Formula  Space group  Theory  Formation energy [eV per atom]
CsKCa6Ge2As2  P2/m  r2SCAN meta-GGA  -0.84
CsCuMo3O10  P21/m  HSE06 hybrid DFT  -1.81
InBrCl2  C2/c  r2SCAN+rVV10  -1.30
KSrTiTaN4  P4/nmm  r2SCAN meta-GGA  -1.27
InAl(BO3)2  R-3  HSE06 hybrid DFT  -2.49
Tb4Zn13  Im-3m  r2SCAN meta-GGA  -0.31
SrRuO3  Cmcm  r2SCAN meta-GGA  -2.02
U3Ni3Sb4  I-43d  r2SCAN+rVV10  -0.63
In2SeS2  Cm  r2SCAN+rVV10  -0.71
MgGa3SnP5  P1  r2SCAN meta-GGA  -0.46
Mg3Se2S  P-3m1  r2SCAN+rVV10  -1.54
LiBaMg2MnO4(PO4)2  P-3  r2SCAN+rVV10  -2.53